DFT results

- AsCu3 [Pm-3m], at 3 GPa: LDA (VWN) (remark: doubtful) avg. Fermi velocity vF 9.492 10⁵ m/s
- InCuSb2 [P2/m], with the lattice vectors of InAuSb2: optB88-vdW (remark: doubtful) avg. Fermi velocity vF 7.121 10⁵ m/s
- SnAs [P63/mmc]: r2SCAN (remark: doubtful) avg. Fermi velocity vF 10.36 10⁵ m/s
- LaBr2 [R3m], -1.2% isotropic strain within the (0001) plane: optB88-vdW avg. Fermi velocity vF 1.047 10⁵ m/s, energy relative to the unstrained structure 1.643 meV/atom, mean in-plane stress σ∥ (positive = tensile) -0.621 GPa
- PtCuSb2 [P-3m1], with the lattice vectors of NiCuSb2: LDA (remark: doubtful) avg. Fermi velocity vF 8.167 10⁵ m/s
- B2 MnPd [Pm-3m], -1% biaxial strain in the (110) plane: r2SCAN+rVV10 (remark: not the ground state; doubtful) avg. Fermi velocity vF 5.621 10⁵ m/s
- ZrSn [P4/mmm]: BEEF-vdW (remark: doubtful) avg. Fermi velocity vF 4.656 10⁵ m/s
- Zr3Te [Pm-3m]: r2SCAN (remark: doubtful) avg. Fermi velocity vF 3.590 10⁵ m/s